compound  symmetry  case  theory  remark  result
Si4TiV  No. 12  -  SevenNet-l3i5 (machine-learned potential)  -  formation energy -0.49 eV/atom
Cd3S2Te  No. 43  (010) surface, 6.4 Å thick  DFT-LDA  doubtful: it includes the strain energy of another functional's geometry  surface energy 0.43 J/m2